First-principles data

With RPBE//rev-vdW-DF2, we obtain for AlH(CH3)2* dissociation to Al(CH3)2* + H* on the (100) face of Al-terminated RuAl carrying 11.2 CO per nm² (periodic surface cell of 1.07 square nanometres) (remark: an adsorbed state may be short-lived; the surface itself rearranges; the layer rearranges into a higher form than its reference, and a lower one may exist; the reactant is unbound in this method, so this means little) an activation energy from the adsorbed reactant of 3.48 eV.
Calculations on the cleavage of HCOOH* into CHOH* and O* on the (111) face of rhodium predosed with 2.5 Me-amd per square nanometre (1.57 nm² cell, Me-amd: N,N'-dimethylacetamidinate) with optB88-vdW//rev-vdW-DF2 (remark: the same calculation in rev-vdW-DF2 missed its lab check on clean surfaces' barriers; the barrier may be too high, as the path starts above the reactants' lowest state) yield an activation energy from the adsorbed reactant of 1.10 eV and an Ea,rev (from separately adsorbed products) of 0.84 eV.
Calculations on the reaction Hf(NH2)Br3* → Hf(NH2)Br2* + Br* on Hf/N-terminated HfN(100) with rev-vdW-DF2 (remark: this method missed its lab check) yield an activation energy from the adsorbed reactant of 0.94 eV.
Calculations on the reaction SiH2SiH2* → 2 SiH2* on Ni-terminated δ-Ni2Si(100) (axes b < a < c) precovered with 2.9 PF3 per nm² (periodic surface cell of 1.05 square nanometres) with rev-vdW-DF2 (remark: this method missed its lab check on clean surfaces' barriers; the layer rearranges into a higher form than its reference, and a lower one may exist; an earlier saddle may be higher) yield an activation energy from the adsorbed reactant of 0.96 eV, an Ea,rev (from separately adsorbed products) of 0.78 eV and a change in transition-state energy from the clean surface, with both energies relative to the gas of 0.70 eV.
Calculations on the reaction Al(hfac)I* → Al(hfac)* + I* on Al/Cu-terminated θ-CuAl2(101) (hfac: hexafluoroacetylacetonate) with optB88-vdW//rev-vdW-DF2 (remark: the same calculation in rev-vdW-DF2 missed its lab check) yield an activation energy from the adsorbed reactant of 0.37 eV.
Calculations on the reaction Ni(iPr-amd)2* → Ni(iPr-amd)* + iPr-amd* on Ni/Si-terminated NiSi(010) (axes b < a < c) (iPr-amd: N,N'-diisopropylacetamidinate) with rev-vdW-DF2 (remark: this method missed its lab check; the surface itself rearranges) yield an activation energy from the adsorbed reactant of 0.29 eV.
With RPBE//rev-vdW-DF2, we obtain for the reaction MoH2Cp2* → MoH2(cyclo[CCHCHCHCH])(Cp)* + H* on Mo(110) precovered with 11.4 O per nm² (1.75 nm² cell) (remark: an adsorbate's ring lies on the surface, and has nearly left its metal; the layer has a lower arrangement that the search missed; the barrier may be far too high, as the path may not begin at the reactant's lowest pose; the reactant is unbound in this method, so this means little) an activation energy from the adsorbed reactant of 0.82 eV.
Calculations on the reaction Al(CH3)Cl2* → Al(CH3)Cl* + Cl* on Al-terminated D023-ZrAl3(110) with rev-vdW-DF2 (remark: this method missed its lab check) yield an activation energy from the adsorbed reactant of 0.13 eV and a saddle-point energy with respect to the gaseous reactant of -1.80 eV.